Calculated properties

MgAl2S4 [R-3m], interstitial S / r²SCAN+rVV10 with HSE06 band edges (remark: further charges may be stable) / transition level (0/2−) above E_v: 1.88 eV / transition level (0/2−) below E_c: 1.10 eV
Hf2RhIrAs2 [No. 6], C atom occupying an As lattice site, site 1b at 0.12 0.5 0.88 / DD-RSH-CAM (remark: further charges may be stable) / transition level (+/−) above E_v: 0.12 eV / transition level (+/−) below E_c: 0.36 eV
Ag2BeGeSe4 [No. 82], Ho atom occupying an Ag lattice site, site 2c at 0 0.5 0.25 / r²SCAN with HSE06 band edges (remark: further charges may be stable; 4f levels left out) / double donor level (2+/+) above E_v: 1.03 eV / double donor level (2+/+) below E_c: 0.66 eV / donor level (+/0) above E_v: 1.13 eV / donor level (+/0) below E_c: 0.56 eV
AgCu2PS4 [I-42m], Ag vacancy / HSE06 / acceptor level (0/−) above E_v: 0.10 eV / acceptor level (0/−) below E_c: 2.43 eV